Computed values

Formula  Space group  System  Theory  Remark  Result
peracetic acid oxidation of the Ge-H bond of the germanium model cluster GeH(GeH3)(OH)-H in water  -  3 further explicit waters, etchant at 1 mol/L, one-step oxidation  r2SCAN-D4/SMD//B3LYP-D4  this method missed its lab check; the change with temperature is unreliable; B3LYP-D4 and ωB97M-V disagree, so the saddle may be misplaced; ωB97M-V's barriers for Ge and SiGe are far above those from measured etch rates  decadic logarithm of the Eyring–Polanyi rate per bond in s⁻¹ at 80 °C with etchant at 1 mol dm⁻³ 2.7
W  Im-3m  Zr on W's site  r2SCAN  the same calculation in PBEsol missed its lab check  diagonal component of the isotropic elastic dipole tensor, P_11 = P_22 = P_33 (positive for lattice expansion) 8.4 eV